Computed values

1. C40 vanadium disilicide (#181): PET-OMat-S (machine-learned potential) lowest q = 0 optical phonon frequency ν_opt (minus sign if imaginary) 162.5 1/cm
2. LuRuZn2 (#139): PET-OMAD-S (machine-learned potential) lowest q = 0 optical phonon frequency ν_opt (minus sign if imaginary) 111.7 1/cm
3. CsMgSbBr6 (#149), at 3 GPa: DFT (PBEsol) lowest q = 0 optical phonon frequency ν_opt (minus sign if imaginary) -30.52 1/cm, average ε_∞ 4.150, orientationally averaged refractive index in the long-wavelength limit 2.037, signed birefringence (n_ε − n_ω) -0.103
4. Li2GaVO4 (#82): DFT (r2SCAN) lowest q = 0 optical phonon frequency ν_opt (minus sign if imaginary) 203.7 1/cm
5. ScInSe2 (P63/mmc), +2% biaxial strain in the (0001) plane, other dimensions held: DFT (r2SCAN) lowest q = 0 optical phonon frequency ν_opt (minus sign if imaginary) 32.18 1/cm
6. K3LuV2O8 (P-3m1): DFT (PBEsol) lowest q = 0 optical phonon frequency ν_opt (minus sign if imaginary) 24.25 1/cm
7. CsRbCaCl4 (#107), -2.4% biaxial strain in the (001) plane: DFT (PBEsol) lowest q = 0 optical phonon frequency ν_opt (minus sign if imaginary) 30.48 1/cm, average ε_∞ 2.654, orientationally averaged refractive index in the long-wavelength limit 1.629, signed birefringence (n_ε − n_ω) -0.004
8. Zr3S3SeTe2 (Cm), -3% biaxial strain in the (001) plane: r2SCAN+D3(BJ) lowest q = 0 optical phonon frequency ν_opt (minus sign if imaginary) 45.62 1/cm
9. Rb2K2BeAsP (#160): DFT (PBEsol) lowest q = 0 optical phonon frequency ν_opt (minus sign if imaginary) 38.28 1/cm
10. Ti2WAl3 (#65): hybrid DFT (HSE06) lowest q = 0 optical phonon frequency ν_opt (minus sign if imaginary) 181.1 1/cm
11. Ag2CuAl (#44): DFT (PBEsol) lowest q = 0 optical phonon frequency ν_opt (minus sign if imaginary) 59.08 1/cm
12. Pb2SeS (#12): PET-OMat-S (machine-learned potential) lowest q = 0 optical phonon frequency ν_opt (minus sign if imaginary) 19.53 1/cm
13. LuInSe2 (#160): PET-MAD-S 1.6 (machine-learned potential) lowest q = 0 optical phonon frequency ν_opt (minus sign if imaginary) 42.71 1/cm
14. Ir2Al3 (#139): HSEsol lowest q = 0 optical phonon frequency ν_opt (minus sign if imaginary) 116.5 1/cm
15. ilmenite-type sodium niobate, +2% biaxial strain in the (0001) plane: DFT (r2SCAN) lowest q = 0 optical phonon frequency ν_opt (minus sign if imaginary) 164.9 1/cm, average ε_∞ 3.755, orientationally averaged refractive index in the long-wavelength limit 1.938, signed birefringence (n_ε − n_ω) -0.397
16. Mg3MoP4 (Pmn21), -1% uniaxial strain along [100]: DFT (r2SCAN) lowest q = 0 optical phonon frequency ν_opt (minus sign if imaginary) 61.35 1/cm